First-principles data

When tetragonal VAu intermetallic [P4/mmm] (uniaxial strain ∥ [001]: -1.5%) is calculated with GGA-PBEsol, the volume is 14.8 Å³/atom.

We ran mBEEF on rhombohedral Sr4RhAg3 intermetallic [R-3m] (at the lattice parameters of Ca4RhAg3) and found that its density of states within about 0.2 eV of the Fermi level is 0.514 states/eV per atom.

When PbZnTe2 [R3m] (+2% biaxial strain in the (0001) plane) is calculated with DFT-LDA, the lowest optical phonon at the zone centre (negative if imaginary) is 27.93 cm⁻¹.

We ran HSE06+D3(BJ) on monoclinic sulfur trioxide (SO3) [P21/c] ([001], [010] shear strain component = +4.5%) and found that its onset of strong absorption (10 per μm) is 8.477 eV, its reflectance at 589 nm is 5.789 %, its refractive index at 589 nm is 1.634, its extinction coefficient at 589 nm is 0.000, its refractive index at 193 nm is 1.802 and its extinction coefficient at 193 nm is 0.000.